[PET-OMAD-S (machine-learned potential)] NiAl₂In (P2/m, #10), biaxially strained by +2.4% in the (001) plane: E_strained − E_unstrained = 6.371 meV per atom, mean biaxial stress (tension positive) = 2.501 GPa
[HSE06@PBE] AlBN₂ (P3m1, #156): calculated min. direct gap = 6.371 eV